Computed values

## HfOS in P2$_1$3, #198, missing sulfur atom
r2SCAN with HSE06 band edges results
remark: further charges may be stable
emission FWHM at 300 K for hole capture in charge state +1: 0.53 eV

## BiAl2Se4 in P4/nnc, Cl on Se's site
r2SCAN+rVV10 with HSE06 band edges results
emission FWHM at 300 K for hole capture in charge state 0: 0.47 eV

## double perovskite NbDySr$_2$O$_6$, magnesium substituting for dysprosium
r2SCAN with HSE06 band edges results
PL band width W(300 K) for electron capture by the 0 state: 0.71 eV

## NbAlBaO$_5$ in C2/c, #15, missing oxygen atom, site 8f at 0.2 0.43 0.9
r2SCAN with HSE06 band edges results
remark: further charges may be stable
emission FWHM at 300 K for hole capture in charge state +1: 0.71 eV

## Ta$_2$Ca$_4$O$_9$ in P2$_1$/c, #14, calcium self-interstitial
r2SCAN with HSE06 band edges results
remark: further charges may be stable
emission FWHM at 300 K for hole capture in charge state +1: 0.68 eV

## zinc-blende ZnSe in F-43m, W on Zn's site
r2SCAN with HSE06 band edges results
emission FWHM at 300 K for hole capture in charge state +1: 0.36 eV

## MgSrP$_3$O$_2$N$_5$ in P2$_1$/c, #14, antisite magnesium on the strontium sublattice
r2SCAN with HSE06 band edges results
emission FWHM at 300 K for hole capture in charge state -1: 0.66 eV

## SrK$_2$P$_4$O$_{12}$ in I$\bar{4}$, #82, missing potassium atom
r2SCAN with HSE06 band edges results
remark: further charges may be stable
PL band width W(300 K) for electron capture by the 0 state: 0.87 eV

## beta-CdP$_2$, selenium substituting for phosphorus, site 8b at 0.02 0.02 0.63
r2SCAN with HSE06 band edges results
remark: further charges may be stable
emission FWHM at 300 K for hole capture in charge state -1: 0.41 eV

## LaGaOS2 in Pbcm, N on O's site
r2SCAN with HSE06 band edges results
remark: further charges may be stable
PL band width W(300 K) for electron capture by the 0 state: 0.53 eV

## V$_2$ZnO$_6$ in Pbcn, #60, missing vanadium atom
r2SCAN with HSE06 band edges results
emission FWHM at 300 K for hole capture in charge state -1: 0.62 eV

## Lu2Ge2O7 in P-1, interstitial O
r2SCAN with HSE06 band edges results
remark: further charges may be stable
PL band width W(300 K) for electron capture by the -1 state: 0.79 eV

## SrThBr6 in Pmma, Li on Sr's site
r2SCAN+rVV10 with HSE06 band edges results
remark: further charges may be stable
PL band width W(300 K) for electron capture by the 0 state: 0.62 eV

## ZrHf$_7$O$_{16}$ in P$\bar{1}$, #2, niobium substituting for zirconium
r2SCAN with HSE06 band edges results
emission FWHM at 300 K for hole capture in charge state 0: 0.60 eV

## MgGeTeO$_6$ in P$\bar{3}$1c, #163, antimony substituting for tellurium
r2SCAN with HSE06 band edges results
remark: further charges may be stable
PL band width W(300 K) for electron capture by the 0 state: 0.71 eV

## barium dysprosium palladium oxide BaDy2PdO5 in P4/mbm, Pd vacancy
r2SCAN with HSE06 band edges results
remark: further charges may be stable
PL band width W(300 K) for electron capture by the -1 state: 0.64 eV